non-crystalline In-Ga oxide of metal composition In:Ga = 1:2, metal atom (of those within 4 Å) whose 1s level changes most at interstitial H (charge +1); r²SCAN (remark: such values missed their lab check; a learned potential made the glass; some sites include a lasting rearrangement of the glass); ⁷¹Ga QCC magnitude (C_Q), avg. of 21 sites where the metal is Ga 19.6 MHz; minimum magnitude of C_Q(⁷¹Ga) over 21 such Ga sites 6.8 MHz; maximum magnitude of C_Q(⁷¹Ga) over 21 such Ga sites 34.1 MHz; site-to-site variation (1σ) in the magnitude of the ⁷¹Ga nuclear quadrupole coupling constant C_Q among 21 gallium sites 7.2 MHz; mean absolute ⁷¹Ga quadrupolar coupling constant C_Q for the 11 GaO_4 sites 18.0 MHz; mean absolute ⁷¹Ga quadrupolar coupling constant C_Q for the 10 GaO_5 sites 21.4 MHz